Calculated properties

## Sb2S3(100) covered by NaBr(100)
r²SCAN+rVV10 results
interface separation energy: 0.191 J m-2
minimum atom–atom distance between film and substrate: 3.18 Å
interfacial dipole: 0.0838 eV

## InBO3(10-11) covered by CuBS2(101)
r²SCAN+rVV10 results
interface separation energy: 1.27 J m-2
minimum atom–atom distance between film and substrate: 1.34 Å
interfacial dipole: 1.31 eV

## TiSi(210) covered by Os(10-11), coincidence cell 2
r²SCAN+rVV10 results
interface separation energy: 5.12 J m-2
minimum atom–atom distance between film and substrate: 2.31 Å
contact potential difference: 0.857 eV

## BaZrN2(001) covered by NaF(100)
r²SCAN+rVV10 results
interface separation energy: 0.406 J m-2
minimum atom–atom distance between film and substrate: 2.64 Å
interfacial dipole: 0.000472 eV

## P63mc CdBr2(0001) [4H polytype] on P63/mmc YSF(0001)
r²SCAN+rVV10 results
interface separation energy: 0.204 J m-2
minimum atom–atom distance between film and substrate: 3.18 Å
interfacial dipole: -0.831 eV

## P4/mbm Hf3Si2(111) on P63mc AlN(10-10)
r²SCAN+rVV10 results
remark: this method failed a lab check: work of separation
interface separation energy: 2.80 J m-2

## P42/nmc ZrO2(100) on Ia-3 Lu2O3(110)
r²SCAN+rVV10 results
interface separation energy: 3.37 J m-2
minimum atom–atom distance between film and substrate: 2.09 Å
interfacial dipole: 0.563 eV

## c-BN(110) covered by Ta2Ni(101)
r²SCAN+rVV10 results
remark: this method failed a lab check: work of separation
interface separation energy: 2.68 J m-2

## LaBr3(10-10) covered by CaF2(111)
r²SCAN+rVV10 results
interface separation energy: 0.135 J m-2
minimum atom–atom distance between film and substrate: 2.92 Å
interfacial dipole: 0.0968 eV

## LiF(100) covered by SrO(100)
r²SCAN+rVV10 results
interface separation energy: 0.395 J m-2
minimum atom–atom distance between film and substrate: 1.97 Å
interfacial dipole: -0.0565 eV

## Fd-3m Si(100) on Pnnm RuP2(101)
r²SCAN+rVV10 results
interface separation energy: 2.66 J m-2
minimum atom–atom distance between film and substrate: 2.19 Å
interfacial dipole: -0.105 eV

## CsS(011) covered by InBr(111)
r²SCAN+rVV10 results
interface separation energy: 0.326 J m-2
minimum atom–atom distance between film and substrate: 2.77 Å
interfacial dipole: 1.57 eV